V2Hf2CN3 (010) surface (space group No. 12), 6.1 Å thick film / DFT (PBEsol) / surface energy γ 2.78 J/m^2
MnCuSb (space group No. 119), neutral O in an interstitial position (O_i), cell size N_atoms = 24 / hybrid DFT (HSE06) / total spin magnetic moment of the cell 0.035 μB / largest local spin magnetic moment μ_spin 4.233 μB